With r2SCAN+rVV10, we obtain for the reaction Si-Si + H2S → Si-SH + H-Si of one molecule with one Si-Si bond in amorphous SiC:H dielectric whose H atomic fraction is 42% (represented by Si<sub>40</sub>C<sub>44</sub>H<sub>60</sub>) (at one 2.39 Å bond picked for a low product, with the attacked Si bonded to 2 C and 2 Si, and the leaving Si to 1 H, 2 C and 1 Si at angles of 98°, 116° and 116° to the bond, before the molecule comes) (remark: the glass is a bond-switching model) a Bader charge on the attacked Si atom of 1.65 e and a q<sub>Bader</sub>(leaving Si) of 2.00 e.
With r2SCAN+rVV10, we obtain for the reaction Si-O + H2 → Si-H + H-O of one molecule with one Si-O bond in non-crystalline SiOₓ of composition x = 1.75 (Si<sub>40</sub>O<sub>70</sub> cell) (product structure from scission of a representative 1.62 Å bond in a 125° Si–O–Si bridge, target Si originally bound to 4 O, departing O to 2 Si) (remark: the glass is a bond-switching model) a Bader charge on the attacked Si atom of 3.14 e, a q<sub>Bader</sub>(leaving O) of -1.50 e, a partial charge (Bader) on the attacking H of the molecule of -0.66 e and a QTAIM charge of the transferred H atom of 0.68 e.
Calculations on the reaction Si-O + HCl → Si-Cl + H-O of one molecule with one Si-O bond in non-crystalline SiOₓ of composition x = 1.5 (Si<sub>44</sub>O<sub>66</sub> cell) (product structure from scission of a representative 1.63 Å bond in a 156° Si–O–Si bridge, target Si originally bound to 4 O, departing O to 2 Si) with r2SCAN+rVV10 (remark: the glass is a bond-switching model) yield a Bader charge on the attacked Si atom of 3.19 e, a q<sub>Bader</sub>(leaving O) of -1.46 e, an AIM charge on the chlorine atom from the reactant molecule of -0.76 e and a QTAIM charge of the transferred H atom of 0.65 e.